DFT results

formula, method, remark, standard reduction potential vs. SHE [V]
aqueous half-reaction [Co(OH)4(H2O)2]⁻ + e⁻ ⇌ [Co(OH)4]²⁻ + 2 H2O, PBE0-D3(BJ)/SMD//B3LYP-D4 with 12 explicit outer waters, the method's mean absolute error on like measurements is 0.19 V, 1.05